Simulation summary

[DFT (LDA)] Ag₄Zn [Immm]: electronic DOS in a window of about ±0.2 eV centered on the Fermi energy = 0.291 states/eV per atom
[DFT-PBEsol] TaSi₂C₃ [P3m1], +2% uniaxial strain along [0001]: volume = 11.7 Å³/atom